DFT results

r2SCAN run on an O vacancy in a stack of amorphous SiO2 between TaN(001) electrodes with 4.0 more O per nm², 2.2 Å from the electrode's outer plane at interface 1, at a site bonded to 1 Si + 1 Ta, 8.0×10¹³ per cm² (remark: one site in one model; in the electrode's N vacancy, the O ends in a void beside the site; not checked against measurements) finished: scavenging energy for moving this site's O to an interstitial site inside the electrode (negative = favourable) = 4.79 eV, E_scav(O), this site → pre-existing V_N in the electrode (negative = exothermic) = 4.68 eV